DFT results

AcMg<sub>4</sub>Pd<sub>2</sub> (P4<sub>2</sub>/mnm, #136) by RPBE → E<sub>ad</sub> of H using RPBE -0.48 eV, DFT-RPBE CO adsorption energy -0.786 eV, RPBE-calculated ΔE<sub>ads</sub>(H) − ΔE<sub>ads</sub>(CO) 0.31 eV
ErIrSn (P-62m, #189), (11-21) surface plane by RPBE → E<sub>ad</sub> of H using RPBE -0.539 eV, DFT-RPBE CO adsorption energy -1.70 eV, RPBE-calculated ΔE<sub>ads</sub>(H) − ΔE<sub>ads</sub>(CO) 1.16 eV
Y2Ni12Sb7 (P-6), (10-10) surface by RPBE → E<sub>ad</sub> of H using RPBE -0.53 eV, E<sub>ad</sub> of S using RPBE -2.05 eV, RPBE adsorption energy of H relative to that of S 1.52 eV
CrPt<sub>2</sub> (I4/mmm, #139), (001) surface plane by RPBE → E<sub>ad</sub> of H using RPBE -0.12 eV
Ni<sub>3</sub>PtSi<sub>4</sub> (P2<sub>1</sub>/m, #11), (012) surface plane by RPBE → E<sub>ad</sub> of H using RPBE -0.55 eV, E<sub>ad</sub> of S using RPBE -0.954 eV, RPBE adsorption energy of H relative to that of S 0.40 eV
Ta5Ga3B (P63/mcm), (10-10) surface by RPBE → E<sub>ad</sub> of H using RPBE -0.766 eV
SrMg<sub>2</sub>Ag (Cmcm, #63), (010) surface plane by RPBE → E<sub>ad</sub> of H using RPBE -0.378 eV, DFT-RPBE CO adsorption energy -0.51 eV, RPBE-calculated ΔE<sub>ads</sub>(H) − ΔE<sub>ads</sub>(CO) 0.13 eV
SmLu<sub>3</sub> (P6<sub>3</sub>/mmc, #194), (0001) surface plane by RPBE → E<sub>ad</sub> of H using RPBE -0.88 eV, E<sub>ad</sub> of O using RPBE -3.39 eV, RPBE adsorption energy of H relative to that of O 2.52 eV